Computed values

Crystal & Space group & Case & Method & Remark & Result \\
\hline
trigonal PdB & P$\bar{3}$m1 & - & DFT-r2SCAN & - & bulk modulus 187 GPa \\
trigonal In$_{4}$P$_{2}$AsSb & P3m1 & - & DFT-HSE06 & without LO-TO splitting & maximum zone-center phonon frequency (no LO-TO splitting) 326 1/cm \\
hexagonal La$_{2}$PdAgGe$_{2}$ & P$\bar{6}$m2 & - & DFT-HSE06 & - & density of states within about 0.2 eV of the Fermi energy 0.349 states/eV per atom \\
orthorhombic Ru$_{2}$CuPtO$_{8}$ & Immm & -1.5% isotropic strain within the (100) plane & DFT-HSE06 & - & calculated VBM–CBM gap 0.0 eV \\
cubic Sc$_{4}$PSe$_{3}$ & Pm$\bar{3}$m & biaxially strained by +2% in the (111) plane, cell otherwise fixed & DFT-r2SCAN & - & average nearest-neighbor distance 2.746 Å; minimum distance from Se to its nearest neighbors 2.746 Å; first-shell Se bond distance (max.) 2.746 Å \\
cubic ZrAgCu$_{4}$ & F$\bar{4}$3m & - & DFT-PBEsol & - & enthalpy of formation -0.2 eV atom⁻¹ \\
NiSn2 & Fm-3m & - & DFT (LDA) & - & average volume per atom 19 A^3/atom \\
SrBaZnN2 & I4mm & - & SevenNet-l3i5 (machine-learned potential) & - & average volume per atom 21 A^3/atom \\
orthorhombic TaNbTi & Imma & - & DFT-r2SCAN & - & average volume per atom 18 A^3/atom \\
ZnCd5Se2Te4 & P3m1 & - & PBEsol+D3 & - & calculated VBM–CBM gap 0.2 eV \\
monoclinic AuPS$_{2}$ & Pm & biaxially strained by +2% in the (100) plane, cell otherwise fixed & HSE06+D3 & without LO-TO splitting & maximum zone-center phonon frequency (no LO-TO splitting) 600 1/cm \\
WNi6Zn & P4/mmm & +1% biaxial strain in the (001) plane & DFT-r2SCAN & - & strain perpendicular to the (001) plane -1.170 % \\
tetragonal Zr$_{8}$Fe$_{3}$Ni & P422 & - & DFT-r2SCAN & - & density of states within about 0.4 eV of the Fermi energy 0.965 states/eV per atom; highest phonon frequency at q = 0 for the cell used in the calculation 263.8 1/cm; mixing enthalpy with respect to I4/mcm Zr$_{2}$Ni and I4/mcm Zr$_{2}$Fe 0.729 meV/atom \\
trigonal B$_{3}$P$_{2}$N & P3m1 & - & PET-OMat-S (machine-learned potential) & - & average volume per atom 10 A^3/atom \\
triclinic Cd$_{4}$Zn$_{2}$Se$_{2}$Te$_{3}$S & P1 & biaxially strained by +2% in the (100) plane, cell otherwise fixed & MACE-MPA-0 (machine-learned potential) & - & elastic strain energy 7.116 meV/atom; average in-plane stress (σ$_{xx}$ + σ$_{yy}$)/2 (tensile > 0) 1.808 GPa \\
hexagonal NbIr$_{3}$ & P6$_{3}$/mmc & - & DFT-HSE06 & without LO-TO splitting & maximum zone-center phonon frequency (no LO-TO splitting) 221 1/cm \\